Relaxed structures from a DFT study of an ordered monolayer of the aminosilane C10H16F9NSi (O-H* + R-SiMe2(NMe2) → O-SiMe2R* + HNMe2, R = 1H,1H,2H,2H-perfluorohexyl) on hydroxylated α-Al2O3(0001), with 15.3 bridging OH per nm²

They can include metastable forms, forms that only their symmetry keeps from distorting, and reference structures, such as a clean host or a free molecule. Many lattices were held, and may come from another functional. Learned potentials proposed many of the starting structures, and made any amorphous part.

A slab (21 Al, 16 C, 18 F, 27 H, 36 O and 2 Si atoms), relaxed in rev-vdW-DF2 with the first 15 atoms held:
120
Lattice="2.6948 7.7793 0 -5.3896 6.2234 0 0 0 36" pbc="T T F"
Al -0.897 4.668 1
Al -5.389 6.224 1
Al -1.796 9.335 1
O -0.621 3.009 1.137
O -2.472 5.258 1.137
O 0.401 5.737 1.137
O -4.091 7.293 1.137
O -1.519 7.677 1.137
O 1.121 8.369 1.137
O -3.37 9.925 1.137
O -0.498 10.404 1.137
O -2.417 12.344 1.137
Al 0.899 2.594 2.002
Al -3.592 4.149 2.002
Al 0.001 7.261 2.002
Al -1.793 2.077 2.298
Al 1.796 5.19 2.299
Al -2.696 6.74 2.299
O -0.226 1.622 3.316
O -2.192 3.67 3.293
O 0.613 4.044 3.297
O -3.88 5.594 3.316
O -1.115 6.294 3.294
O 1.407 6.789 3.308
O -3.093 8.33 3.277
O -0.27 8.716 3.298
O -2.014 10.961 3.31
Al -0.9 4.674 4.176
Al -5.387 6.228 4.229
Al -1.794 9.322 4.156
Al 0.879 2.574 4.628
Al -3.589 4.151 4.645
Al 0.013 7.277 4.637
O -3.174 9.778 5.45
O -0.626 3.253 5.52
O -2.282 5.149 5.501
O 0.233 5.647 5.479
O -4.276 7.182 5.496
O -1.516 7.913 5.473
O -0.647 10.308 5.511
O 1.308 8.235 5.576
O -2.45 12.572 5.554
Al -3.586 11.327 6.314
Al -2.698 6.766 6.399
Al -1.752 2.096 6.484
Al -1.779 9.361 6.745
Al -0.923 4.713 6.787
Al 2.648 7.77 6.919
O 0.665 4.321 7.554
O -3.802 5.753 7.587
O -1.277 6.299 7.589
H -0.537 6.949 7.609
O -2.949 8.271 7.645
O -0.239 8.887 7.603
O -2.225 10.925 7.551
H -1.516 11.609 7.568
O -0.342 1.614 7.651
H 0.429 2.226 7.656
O -1.947 3.592 7.839
O 1.709 6.889 8.238
H 0.906 4.552 8.467
H -3.613 5.893 8.529
H -2.619 7.968 8.509
H -0.096 9.016 8.554
Si -2.008 3.566 9.516
H -3.481 10.367 9.631
H -1.723 11.188 9.658
H -0.983 5.725 9.786
H -2.685 6.021 9.921
Si 1.626 6.694 9.878
H -1.152 9.566 9.904
H -0.85 1.541 10.06
H -0.756 7.612 10.079
C -0.922 10.615 10.118
H 0.344 2.763 10.238
C -1.9 5.299 10.182
C 1.464 4.873 10.322
C -0.707 2.551 10.459
H 0.42 4.633 10.499
C 0.136 7.525 10.711
H -4.144 5.075 10.804
H -4.728 6.717 10.986
H 0.358 8.516 11.109
C -2.333 13.44 11.058
H -0.998 10.731 11.21
H -1.845 5.282 11.278
H -3.417 10.903 11.27
H -0.154 6.898 11.57
C -0.971 2.497 11.991
H -0.869 1.46 12.328
H -1.998 2.79 12.253
C -2.689 13.097 12.522
H -3.049 12.061 12.626
F -4.129 9.232 12.693
F -0.235 4.648 12.805
C -0.075 3.275 12.932
H 1.892 7.497 12.927
F -3.186 4.579 13.028
C -4.199 5.419 13.466
F -3.645 6.679 13.488
C -0.366 2.927 14.436
F -0.369 1.568 14.572
F -1.624 3.355 14.745
F -1.825 11.374 14.934
C -1.859 12.747 14.928
F 0.745 4.861 15.236
F 2.251 6.911 15.212
F -3.543 9.161 15.296
C 0.63 3.523 15.475
F -2.358 5.583 15.714
C -3.66 5.495 16.1
F -4.078 6.743 16.449
C 0.221 3.361 16.996
F -0.547 2.269 17.198
F -0.489 11.193 17.24
F -0.461 4.448 17.415
C -3.755 4.624 17.399
F -4.05 9.476 17.746
F -2.361 12.231 17.739
F -3.128 5.269 18.407

A slab (21 Al, 16 C, 18 F, 27 H, 36 O and 2 Si atoms), relaxed in rev-vdW-DF2 with the first 15 atoms held:
120
Lattice="2.6948 7.7793 0 -5.3896 6.2234 0 0 0 36" pbc="T T F"
Al -0.897 4.668 1
Al -5.389 6.224 1
Al -1.796 9.335 1
O -0.621 3.009 1.137
O -2.472 5.258 1.137
O 0.401 5.737 1.137
O -4.091 7.293 1.137
O -1.519 7.677 1.137
O 1.121 8.369 1.137
O -3.37 9.925 1.137
O -0.498 10.404 1.137
O -2.417 12.344 1.137
Al 0.899 2.594 2.002
Al -3.592 4.149 2.002
Al 0.001 7.261 2.002
Al -1.795 2.074 2.297
Al 1.798 5.19 2.299
Al -2.696 6.743 2.3
O -0.218 1.622 3.31
O -2.194 3.67 3.287
O 0.62 4.044 3.293
O -3.88 5.601 3.315
O -1.113 6.29 3.3
O 1.407 6.781 3.299
O -3.091 8.337 3.293
O -0.279 8.711 3.301
O -2.018 10.966 3.306
Al -0.002 0.004 4.21
Al -0.896 4.664 4.159
Al -1.795 9.339 4.174
Al -3.597 4.161 4.642
Al 0.002 7.252 4.637
Al -4.485 8.811 4.638
O -0.628 3.244 5.483
O -2.285 5.151 5.499
O 0.263 5.631 5.499
O -4.267 7.194 5.526
O -1.538 7.9 5.493
O 1.313 8.225 5.517
O -3.183 9.803 5.509
O -0.678 10.302 5.48
O -2.424 12.564 5.566
Al 0.901 9.848 6.376
Al -2.684 6.763 6.468
Al -3.556 11.383 6.467
Al -0.886 4.698 6.729
Al -1.817 9.31 6.77
Al 2.685 7.773 6.855
O -0.232 8.865 7.53
O -0.422 1.614 7.584
H 0.33 2.249 7.61
O 0.648 4.217 7.606
O -1.235 6.242 7.575
H -0.522 6.92 7.589
O -2.101 3.639 7.672
O -3.817 5.917 7.689
O -2.175 10.846 7.659
H -1.325 11.331 7.666
O -2.855 8.265 7.825
H -3.417 5.089 8.01
O 1.71 6.681 8.01
H -1.746 3.322 8.525
H 0.754 4.529 8.523
H -0.071 8.971 8.482
Si -2.91 8.16 9.501
H 1.078 9.146 9.561
H 0.208 1.215 9.713
Si 1.642 6.711 9.699
H 0.175 2.956 9.789
H -2.589 5.671 9.79
H -1.131 6.6 9.845
H -0.273 4.942 9.987
H -2.573 10.477 10.007
C -4.661 8.297 10.119
C -2.161 6.601 10.173
H -0.278 8.133 10.179
C 0.795 8.298 10.192
H -1.011 9.818 10.233
C -2.066 9.602 10.422
C 0.601 5.343 10.511
H -4.281 5.982 10.641
H -1.596 12.024 10.81
H 1.194 4.504 10.875
C -2.229 12.919 10.884
H 0.666 2.02 11.215
H 1.037 8.606 11.211
H -2.179 6.588 11.269
H 0.184 5.838 11.405
C -2.339 9.574 11.95
H -3.194 8.934 12.213
H -2.616 10.581 12.28
C -2.709 13.107 12.344
H 1.984 7.731 12.44
F -0.079 9.913 12.678
H -3.261 12.24 12.731
F -0.863 7.84 12.751
F -3.626 6.789 12.939
C -1.228 9.17 12.894
C -4.292 5.639 13.331
F -3.334 4.653 13.382
C -1.658 9.376 14.392
F -2.191 10.627 14.517
F -2.658 8.493 14.678
F 0.067 0.989 14.759
C -4.842 5.925 14.775
F 2.189 6.645 15.021
F 0.081 8.014 15.239
F 0.369 10.212 15.308
C -0.539 9.209 15.461
F -2.598 6.148 15.634
C -3.858 5.776 15.986
F -3.817 4.469 16.368
C -1.025 9.201 16.966
F -4.189 7.913 17.077
F -2.149 9.93 17.14
C -4.297 6.582 17.256
F -1.27 7.936 17.37
F 2.5 7.841 17.564
F -0.051 9.713 17.751
F -3.512 6.22 18.296

A slab (21 Al, 16 C, 18 F, 27 H, 36 O and 2 Si atoms), relaxed in rev-vdW-DF2 with the first 15 atoms held:
120
Lattice="2.6948 7.7793 0 -5.3896 6.2234 0 0 0 36" pbc="T T F"
Al -0.897 4.668 1
Al -5.389 6.224 1
Al -1.796 9.335 1
O -0.621 3.009 1.137
O -2.472 5.258 1.137
O 0.401 5.737 1.137
O -4.091 7.293 1.137
O -1.519 7.677 1.137
O 1.121 8.369 1.137
O -3.37 9.925 1.137
O -0.498 10.404 1.137
O -2.417 12.344 1.137
Al 0.899 2.594 2.002
Al -3.592 4.149 2.002
Al 0.001 7.261 2.002
Al -1.797 2.075 2.3
Al -2.694 6.746 2.297
Al -3.592 11.41 2.298
O -0.216 1.627 3.301
O -2.191 3.665 3.294
O 0.617 4.043 3.303
O -3.87 5.603 3.292
O -1.12 6.298 3.306
O 1.4 6.782 3.286
O -3.088 8.339 3.298
O -0.286 8.712 3.313
O -2.013 10.955 3.309
Al -0.898 4.67 4.178
Al -5.387 6.222 4.161
Al -1.8 9.336 4.208
Al 0.895 2.6 4.641
Al 0 7.271 4.643
Al -0.895 11.911 4.633
O -0.638 3.23 5.522
O -2.283 5.119 5.494
O 0.226 5.627 5.474
O -4.247 7.205 5.501
O -1.538 7.913 5.544
O 1.315 8.265 5.494
O -3.179 9.796 5.52
O -0.668 10.299 5.533
O -2.414 12.581 5.475
Al -2.67 6.703 6.389
Al -3.582 11.421 6.398
Al -1.788 2.076 6.471
Al -0.004 0.031 6.742
Al -0.901 4.668 6.783
Al -1.825 9.345 6.857
O -0.381 1.559 7.644
O 0.676 4.196 7.557
O -3.827 5.799 7.572
O -1.295 6.251 7.564
O 1.539 6.7 7.644
H -0.547 6.888 7.623
O -0.228 8.901 7.628
O -2.188 10.953 7.606
H -1.441 11.593 7.589
H 0.332 2.241 7.656
O -1.947 3.588 7.869
O -2.816 8.341 8.044
H 0.87 4.324 8.498
H -3.689 6.128 8.476
H 1.879 6.411 8.509
H 0.014 8.944 8.566
Si -2.018 3.755 9.535
H -0.179 5.524 9.553
H -5.044 6.948 9.613
H -1.782 12.263 9.586
Si -2.973 8.388 9.703
H -3.365 10.886 9.786
H -1.751 6.114 9.94
H -1.462 10.607 10.021
C -1.088 5.268 10.1
C -1.088 11.625 10.131
C -4.15 7.026 10.244
H -3.65 6.057 10.293
H 0.623 3.77 10.408
C -3.681 10.007 10.356
H -0.615 7.599 10.572
H 0.925 9.169 10.569
H -0.327 2.344 10.68
C -1.408 2.412 10.752
C -1.478 8.173 10.934
H -0.839 5.209 11.166
H -1.116 9.178 11.178
H -1.145 11.883 11.2
H -4.488 7.209 11.272
H -3.337 10.173 11.39
H -2.58 6.622 12.047
C -1.789 2.844 12.193
C -2.058 7.569 12.231
H -1.916 3.935 12.29
H -0.05 10.18 12.495
H -2.813 8.259 12.638
F 0.379 3.271 13.084
F -0.323 1.187 13.161
F -0.615 5.939 13.223
C -0.761 2.495 13.255
C -1.083 7.233 13.359
F 0.036 8.025 13.36
C -1.28 2.758 14.719
F -2.9 6.562 14.691
C -1.793 7.379 14.742
F -2.21 8.682 14.815
F 0.102 10.177 14.812
F -1.221 4.104 14.942
F -4.545 8.605 15.65
F -0.61 0.715 15.767
C -0.466 2.066 15.851
F -0.013 6.178 15.86
C -1.011 7.078 16.077
F -0.45 8.236 16.524
F -2.515 5.412 17.028
C -0.813 2.516 17.318
C -1.898 6.583 17.271
F -2.141 2.675 17.501
F -0.195 3.683 17.604
F -2.835 7.519 17.552
F -0.367 1.576 18.181
F -1.102 6.433 18.354

A slab (28 Al, 16 C, 18 F, 30 H, 48 O and 2 Si atoms), relaxed in rev-vdW-DF2 with the first 20 atoms held:
142
Lattice="-8.9827 3.1117 0 -2.6948 -7.7793 0 0 0 36" pbc="T T F"
Al -3.592 -3.111 1
Al -8.084 -1.556 1
Al 0.001 0 1
Al -4.49 1.556 1
O -4.269 -7.189 1.137
O -8.76 -5.633 1.137
O -5.887 -5.154 1.137
O -3.316 -4.77 1.137
O -10.379 -3.598 1.137
O -7.807 -3.214 1.137
O -5.167 -2.522 1.137
O -2.294 -2.043 1.137
O -9.658 -0.966 1.137
O -6.785 -0.487 1.137
O -4.214 -0.102 1.137
O -8.705 1.453 1.137
Al -1.796 -5.186 2.002
Al -6.287 -3.63 2.002
Al -2.694 -0.518 2.002
Al -7.185 1.038 2.002
Al -4.492 -5.705 2.3
Al -8.981 -4.147 2.303
Al -5.391 -1.037 2.3
Al -9.879 0.519 2.297
O -2.911 -6.16 3.303
O -7.401 -4.6 3.315
O -4.894 -4.117 3.294
O -2.076 -3.735 3.291
O -9.379 -2.555 3.302
O -6.577 -2.183 3.302
O -3.812 -1.485 3.291
O -1.295 -0.992 3.295
O -8.305 0.07 3.297
O -5.784 0.555 3.299
O -2.978 0.936 3.303
O -7.463 2.494 3.296
Al -11.67 -4.669 4.175
Al -3.596 -3.114 4.161
Al -8.086 -1.551 4.19
Al -4.493 1.553 4.194
Al -1.797 -5.184 4.641
Al -2.693 -0.513 4.634
Al -7.181 1.04 4.639
Al -6.299 -3.634 4.653
O -4.102 -7.288 5.527
O -6.064 -5.277 5.54
O -3.323 -4.549 5.486
O -10.552 -3.69 5.529
O -7.831 -2.994 5.542
O -4.979 -2.624 5.471
O -2.474 -2.15 5.475
O -9.474 -1.084 5.514
O -6.978 -0.599 5.487
O -4.197 0.123 5.522
O -8.707 1.69 5.483
O -5.873 2.034 5.503
Al -5.39 -1.037 6.411
Al -9.875 0.523 6.408
Al -4.488 -5.692 6.46
Al -8.973 -4.165 6.471
Al -3.609 -3.083 6.736
Al -2.715 -7.75 6.764
Al -7.189 -6.219 6.809
Al -8.108 -1.541 6.809
H -2.391 -5.54 7.643
O -10.159 -5.103 7.621
O -4.763 -4.194 7.605
O -2.066 -3.58 7.578
O -6.521 -2.029 7.576
O -1.176 -1.106 7.616
O -5.702 0.449 7.606
O -3.115 -6.212 7.666
O -7.6 -4.671 7.667
H -6.849 -4.03 7.673
O -3.997 -1.564 7.659
H -3.209 -0.97 7.671
O -8.492 0.029 7.658
H -7.72 0.646 7.658
O -5.735 -6.629 7.902
O -9.155 -2.596 7.906
H -4.501 -4.409 8.514
H -1.929 -3.36 8.513
H -6.297 -1.862 8.503
H -0.834 -1.388 8.483
H -5.45 0.193 8.509
H -9.965 -4.936 8.557
Si -5.681 -6.728 9.569
Si -9.182 -2.505 9.574
H -3.319 -7.56 9.843
H -2.632 -5.295 9.751
H -7.489 -0.671 9.751
H -6.122 -4.274 9.945
H -8.375 -4.854 9.963
H -4.649 -0.771 10.008
H -6.817 -2.245 10.239
H -1.824 -1.073 10.219
C -1.769 -4.861 10.272
H -4.432 -4.693 10.287
H -1.843 -3.76 10.27
C -7.696 -1.579 10.335
C -1.602 0.005 10.292
H -5.463 0.82 10.29
C -5.476 -5.027 10.421
H -10.112 -4.716 10.4
C -9.14 -4.198 10.4
C -4.515 0.264 10.369
F -8.154 1.043 11.137
H -1.839 -5.158 11.33
H -4.3 0.178 11.449
H -1.527 0.225 11.37
H -8.908 -4.051 11.471
C -7.76 -1.216 11.838
C -5.757 -5.061 11.936
F -4.964 -2.795 12.001
H -6.829 -4.906 12.137
H -6.733 -1.194 12.235
C -8.368 0.14 12.163
H -5.483 -6.023 12.4
H -8.304 -1.96 12.442
F -9.738 0.081 12.351
C -4.952 -4.008 12.679
F -3.628 -4.395 12.758
F -8.715 2.923 12.995
F -6.455 1.097 13.211
C -7.768 0.768 13.462
C -8.492 2.037 14.018
C -5.449 -3.732 14.127
F -6.77 -3.359 14.05
F -4.882 -1.419 14.308
F -7.788 -0.184 14.446
F -0.71 -1.442 14.548
F -9.307 -4.363 14.61
F -5.377 -4.909 14.825
C -4.696 -2.624 14.933
F -3.362 -2.902 14.959
C -10.409 -4.957 15.123
F -11.219 -3.993 15.619
F -7.341 2.004 16.13
C -5.16 -2.444 16.416
F -6.483 -2.177 16.484
F -4.482 -1.402 16.95
F -4.896 -3.549 17.143

A slab (28 Al, 16 C, 18 F, 30 H, 48 O and 2 Si atoms), relaxed in rev-vdW-DF2 with the first 20 atoms held:
142
Lattice="-8.9827 3.1117 0 -2.6948 -7.7793 0 0 0 36" pbc="T T F"
Al -3.592 -3.111 1
Al -8.084 -1.556 1
Al 0.001 0 1
Al -4.49 1.556 1
O -4.269 -7.189 1.137
O -8.76 -5.633 1.137
O -5.887 -5.154 1.137
O -3.316 -4.77 1.137
O -10.379 -3.598 1.137
O -7.807 -3.214 1.137
O -5.167 -2.522 1.137
O -2.294 -2.043 1.137
O -9.658 -0.966 1.137
O -6.785 -0.487 1.137
O -4.214 -0.102 1.137
O -8.705 1.453 1.137
Al -1.796 -5.186 2.002
Al -6.287 -3.63 2.002
Al -2.694 -0.518 2.002
Al -7.185 1.038 2.002
Al -4.492 -5.705 2.301
Al -8.982 -4.148 2.301
Al -0.897 -2.592 2.297
Al -5.39 -1.037 2.3
O -2.911 -6.158 3.3
O -7.402 -4.6 3.317
O -4.895 -4.116 3.296
O -2.075 -3.735 3.29
O -9.378 -2.558 3.302
O -6.579 -2.185 3.304
O -3.811 -1.484 3.292
O -1.294 -0.989 3.294
O -8.303 0.067 3.3
O -5.786 0.553 3.3
O -2.979 0.94 3.302
O -7.464 2.492 3.295
Al -11.671 -4.665 4.175
Al -3.595 -3.113 4.164
Al -8.088 -1.556 4.188
Al -4.494 1.553 4.192
Al -1.802 -5.18 4.64
Al -2.685 -0.508 4.635
Al -7.186 1.032 4.637
Al -6.296 -3.636 4.651
O -4.11 -7.275 5.53
O -3.32 -4.546 5.486
O -10.56 -3.69 5.517
O -4.978 -2.621 5.472
O -2.459 -2.149 5.469
O -9.463 -1.088 5.508
O -6.968 -0.613 5.496
O -4.195 0.13 5.512
O -8.708 1.691 5.481
O -5.882 2.026 5.503
O -6.078 -5.261 5.556
O -7.828 -3.009 5.56
Al -5.365 -1.04 6.397
Al -9.853 0.524 6.415
Al -4.507 -5.664 6.508
Al -9.013 -4.182 6.455
Al -3.554 -3.088 6.737
Al -2.743 -7.736 6.764
Al -7.196 -6.218 6.804
Al -8.104 -1.556 6.802
O -10.196 -5.11 7.613
O -2.02 -3.587 7.564
O -6.502 -2.095 7.619
O -3.98 -1.558 7.635
O -1.185 -1.107 7.619
O -5.693 0.42 7.607
O -3.116 -6.198 7.657
H -2.403 -5.517 7.656
O -7.696 -4.716 7.698
O -4.674 -4.171 7.661
H -5.483 -3.621 7.719
H -3.198 -0.959 7.669
O -8.462 0.018 7.652
H -7.698 0.644 7.656
H -7.106 -3.95 7.825
O -5.735 -6.587 7.882
O -9.148 -2.6 7.909
H -9.984 -4.93 8.543
H -1.93 -3.393 8.51
H -6.347 -1.753 8.518
H -0.859 -1.365 8.5
H -5.399 0.193 8.507
Si -5.656 -6.615 9.56
Si -9.224 -2.481 9.577
H -2.684 -5.106 9.719
H -3.287 -7.427 9.786
H -7.529 -0.652 9.769
H -6.246 -4.21 9.916
H -8.456 -4.845 10.032
H -4.562 -0.728 9.995
H -4.534 -4.498 10.138
C -1.784 -4.765 10.247
H -6.846 -2.229 10.241
H -1.769 -3.661 10.277
C -7.73 -1.571 10.341
H -1.774 -0.926 10.262
C -1.55 0.154 10.281
H -5.434 0.835 10.273
C -5.528 -4.902 10.378
H -10.204 -4.677 10.398
C -9.227 -4.168 10.422
C -4.465 0.314 10.35
F -8.299 1.022 11.143
H -1.883 -5.08 11.297
H -1.437 0.42 11.345
H -4.252 0.237 11.432
H -9.03 -4.004 11.497
C -7.796 -1.224 11.846
C -5.757 -4.923 11.905
F -4.908 -2.675 11.937
H -6.818 -4.749 12.144
H -6.771 -1.216 12.244
C -8.402 0.13 12.197
H -5.488 -5.888 12.368
H -8.344 -1.974 12.441
F -9.748 0.049 12.509
C -4.91 -3.885 12.621
F -3.595 -4.303 12.675
F -8.783 2.894 13.046
F -6.417 1.122 13.054
C -7.698 0.781 13.428
F -6.672 -3.182 14.042
C -8.38 2.045 14.043
C -5.358 -3.583 14.081
F -4.748 -1.279 14.233
F -9.196 -4.255 14.293
F -7.615 -0.163 14.416
F -5.291 -4.753 14.792
F -3.229 -2.782 14.841
F -9.474 1.657 14.754
C -4.559 -2.485 14.856
C -10.157 -4.902 14.997
F -10.906 -3.977 15.634
F -6.87 2.083 15.915
C -4.97 -2.294 16.354
F -6.293 -2.042 16.473
F -4.284 -1.241 16.856
F -4.666 -3.391 17.082

A slab (28 Al, 16 C, 18 F, 30 H, 48 O and 2 Si atoms), relaxed in rev-vdW-DF2 with the first 20 atoms held:
142
Lattice="-8.9827 3.1117 0 -2.6948 -7.7793 0 0 0 36" pbc="T T F"
Al -3.592 -3.111 1
Al -8.084 -1.556 1
Al 0.001 0 1
Al -4.49 1.556 1
O -4.269 -7.189 1.137
O -8.76 -5.633 1.137
O -5.887 -5.154 1.137
O -3.316 -4.77 1.137
O -10.379 -3.598 1.137
O -7.807 -3.214 1.137
O -5.167 -2.522 1.137
O -2.294 -2.043 1.137
O -9.658 -0.966 1.137
O -6.785 -0.487 1.137
O -4.214 -0.102 1.137
O -8.705 1.453 1.137
Al -1.796 -5.186 2.002
Al -6.287 -3.63 2.002
Al -2.694 -0.518 2.002
Al -7.185 1.038 2.002
Al -4.489 -5.704 2.297
Al -8.985 -4.149 2.299
Al -5.39 -1.038 2.3
Al -9.879 0.521 2.301
O -2.918 -6.155 3.297
O -7.403 -4.598 3.295
O -4.887 -4.102 3.296
O -2.074 -3.73 3.293
O -9.378 -2.558 3.294
O -6.569 -2.174 3.302
O -3.811 -1.489 3.306
O -1.294 -0.999 3.301
O -8.297 0.066 3.313
O -5.79 0.55 3.298
O -2.976 0.932 3.297
O -7.474 2.482 3.302
Al -2.697 -7.775 4.195
Al -3.583 -3.111 4.175
Al -8.088 -1.561 4.187
Al -4.494 1.555 4.165
Al -1.797 -5.187 4.636
Al -6.277 -3.627 4.633
Al -2.697 -0.513 4.645
Al -7.193 1.033 4.648
O -8.571 -5.74 5.481
O -6.053 -5.264 5.48
O -3.321 -4.532 5.482
O -10.572 -3.714 5.475
O -7.787 -2.987 5.506
O -5.002 -2.619 5.535
O -2.469 -2.134 5.517
O -9.465 -1.085 5.491
O -4.226 0.122 5.509
O -1.388 0.46 5.525
O -8.724 1.661 5.54
O -6.961 -0.603 5.551
Al -4.465 -5.708 6.424
Al -8.982 -4.133 6.399
Al -5.393 -1.026 6.478
Al -9.873 0.495 6.45
Al -7.181 -6.186 6.739
Al -3.615 -3.075 6.764
Al -8.086 -1.577 6.8
Al -8.984 3.101 6.823
O -5.658 -6.69 7.607
O -3.078 -6.203 7.638
H -2.293 -5.603 7.649
O -10.088 -5.013 7.625
O -7.57 -4.65 7.624
O -4.752 -4.208 7.648
H -6.778 -4.065 7.633
O -2.072 -3.547 7.593
O -9.295 -2.654 7.592
O -4.005 -1.528 7.666
H -3.27 -0.867 7.667
O -8.517 -0.033 7.656
H -7.692 0.49 7.659
O -5.698 0.529 7.657
O -6.609 -1.954 7.88
O -1.049 -1.067 7.92
H -6.952 1.967 7.962
H -5.5 -6.465 8.539
H -4.405 -4.494 8.512
H -1.919 -3.314 8.522
H -9.13 -3.028 8.473
H -5.394 0.261 8.545
Si -6.604 -2.051 9.563
Si -0.932 -0.984 9.591
H -8.706 -0.77 9.708
H -6.642 -4.553 9.767
H -3.909 -6.311 9.907
H -4.431 -0.823 9.931
H -7.56 1.256 9.995
H -10.337 -4.745 10.055
H -1.621 -3.405 10.082
H -2.986 -2.275 10.231
H -9.045 -2.416 10.306
C -8.293 -1.607 10.279
H -2.774 0.636 10.288
C -1.676 0.57 10.343
C -8.174 2.108 10.32
H -5.11 -3.909 10.432
C -6.2 -3.742 10.366
C -1.908 -2.402 10.436
C -5.432 -0.83 10.381
H -5.831 0.196 10.411
H -8.145 -1.285 11.325
H -4.127 -7.193 11.418
H -5.31 -1.121 11.439
H -8.242 2.069 11.421
F -7.23 -6.111 11.625
H -7.881 -3.535 11.747
C -6.809 -3.773 11.783
F -2.492 -4.684 11.87
C -1.657 -2.436 11.952
H -9.574 0.487 12.156
H -1.924 -1.488 12.447
C -6.712 -5.123 12.455
H -6.336 -3.039 12.458
C -2.461 -3.53 12.635
F -5.406 -5.466 12.723
F -3.775 -3.122 12.795
F -8.781 -4.745 13.579
F -5.954 0.451 13.671
C -7.513 -5.23 13.788
F -9.596 -1.282 13.837
C -1.893 -3.924 14.032
F -2.828 -6.127 14.086
F -3.805 0.402 14.218
C -4.97 1.1 14.368
F -6.904 -4.432 14.721
C -2.678 -5 14.847
F -1.817 -2.782 14.788
F -3.911 -4.505 15.158
C -5.356 1.038 15.88
F -9.803 -2.939 15.967
F -6.435 1.817 16.125
C -2.009 -5.449 16.188
F -5.662 -0.24 16.202
F -4.332 1.443 16.659
F -2.832 -6.334 16.798
F -1.82 -4.395 17.013

A slab (35 Al, 16 C, 18 F, 33 H, 60 O and 2 Si atoms), relaxed in rev-vdW-DF2 with the first 25 atoms held:
164
Lattice="-9.881 7.7793 0 -2.6948 -7.7793 0 0 0 36" pbc="T T F"
Al -2.694 -7.779 1
Al -3.592 -3.111 1
Al -8.084 -1.556 1
Al -4.49 1.556 1
Al -8.982 3.112 1
O -5.887 -5.154 1.137
O -3.316 -4.77 1.137
O -7.807 -3.214 1.137
O -5.167 -2.522 1.137
O -2.294 -2.043 1.137
O -9.658 -0.966 1.137
O -6.786 -0.487 1.137
O -4.214 -0.102 1.137
O -1.574 0.59 1.137
O -11.277 1.069 1.137
O -8.705 1.453 1.137
O -6.065 2.146 1.137
O -10.557 3.702 1.137
O -7.684 4.181 1.137
O -9.604 6.121 1.137
Al -1.796 -5.186 2.002
Al -6.287 -3.63 2.002
Al -2.694 -0.518 2.002
Al -7.185 1.038 2.002
Al -8.084 5.705 2.002
Al -4.491 -5.705 2.302
Al -0.898 -2.592 2.297
Al -5.388 -1.035 2.3
Al -9.882 0.518 2.3
Al -6.286 3.632 2.299
O -2.905 -6.16 3.304
O -4.889 -4.112 3.293
O -2.078 -3.737 3.289
O -6.567 -2.174 3.298
O -3.814 -1.485 3.302
O -1.294 -1.004 3.295
O -11.06 -0.62 3.304
O -8.301 0.065 3.305
O -5.788 0.56 3.303
O -2.983 0.931 3.305
O -10.279 2.108 3.298
O -7.464 2.49 3.296
O -4.714 3.182 3.301
O -9.198 4.739 3.295
O -6.684 5.233 3.299
Al -3.588 -3.114 4.171
Al -8.077 -1.555 4.178
Al -0.005 -0.007 4.188
Al -4.494 1.561 4.193
Al -8.979 3.114 4.168
Al -6.289 -3.627 4.638
Al -2.705 -0.519 4.645
Al -7.189 1.041 4.644
Al -11.672 2.584 4.64
Al -8.081 5.714 4.641
O -3.315 -4.554 5.49
O -7.812 -2.979 5.492
O -4.982 -2.638 5.505
O -2.479 -2.162 5.483
O -9.49 -1.061 5.538
O -6.958 -0.579 5.526
O -4.24 0.116 5.536
O -1.377 0.477 5.479
O -11.454 0.949 5.541
O -8.712 1.679 5.493
O -5.883 2.026 5.53
O -3.388 2.519 5.491
O -10.367 3.603 5.479
O -7.859 4.078 5.489
O -9.586 6.347 5.526
Al -4.495 -5.709 6.401
Al -6.276 3.636 6.431
Al -10.778 5.184 6.42
Al -5.376 -1.055 6.469
Al -9.879 0.537 6.476
Al -8.993 3.144 6.746
Al -2.706 -7.761 6.803
Al -3.607 -3.111 6.763
Al -8.1 -1.521 6.766
Al -4.521 1.562 6.814
O -2.061 -3.59 7.617
O -6.559 -2.008 7.613
O -1.218 -1.106 7.587
H -3.219 -0.943 7.649
O -2.931 1.089 7.552
O -10.154 2.039 7.603
O -7.456 2.645 7.599
O -6.556 5.126 7.643
O -3.131 -6.211 7.672
H -2.362 -5.589 7.675
O -4.757 -4.216 7.664
H -6.812 -4.057 7.72
O -3.981 -1.574 7.66
O -8.491 0.018 7.677
H -7.777 0.701 7.675
O -4.899 3.119 7.686
O -9.393 4.664 7.671
H -8.615 5.27 7.69
O -11.127 -0.381 7.898
O -5.554 0.463 7.91
H -4.376 -4.558 8.494
H -6.413 -1.761 8.54
H -1.003 -1.366 8.496
H -2.705 1.231 8.482
H -9.962 1.858 8.537
H -7.326 2.88 8.531
H -6.203 4.846 8.507
H -1.88 -3.403 8.552
H -4.503 -2.479 9.615
Si -11.067 -0.351 9.57
Si -5.444 0.477 9.577
H -8.716 -1.037 9.718
H -9.972 5.589 9.798
H -3.01 -0.029 9.985
H -11.829 2.029 9.957
H -0.936 -0.639 10.139
H -7.619 1.641 10.145
H -3.317 1.741 10.122
H -6.231 2.802 10.078
H -6.892 -1.585 10.215
C -9.605 -1.274 10.312
C -3.727 0.741 10.313
C -9.896 6.561 10.322
C -11.061 1.36 10.372
C -6.549 1.787 10.369
H -10.09 1.887 10.38
H -7.064 5.414 10.352
C -5.94 -1.121 10.516
C -4.84 -2.184 10.623
F -6.483 -3.9 10.858
F -4.326 -4.463 10.961
H -3.951 -1.801 11.149
C -5.245 -3.469 11.306
H -9.421 -0.928 11.344
H -3.821 0.657 11.41
H -11.306 1.203 11.438
H -6.164 -0.712 11.519
H -6.439 1.73 11.466
F -9.242 4.01 11.522
F -1.516 -3.24 11.674
C -9.788 6.299 11.841
C -10.137 4.86 12.156
H -8.774 6.469 12.236
H -0.586 -0.826 12.412
C -5.302 -3.421 12.863
F -4.793 -5.738 13.239
F -6.241 -2.485 13.223
F -4.08 -2.996 13.318
F -4.234 2.658 13.256
F -9.554 2.201 13.476
C -5.66 -4.747 13.607
F -1.82 -5.04 13.684
C -10.111 4.522 13.676
C -10.434 3.051 14.09
F -8.857 4.826 14.147
F -1.135 -2.437 14.3
C -5.62 -4.673 15.17
F -4.365 -4.44 15.611
F -6.438 -3.708 15.638
C -10.355 2.75 15.624
F -3.34 1.914 15.661
F -10.709 1.457 15.821
F -9.1 2.926 16.089
F -11.199 3.538 16.322
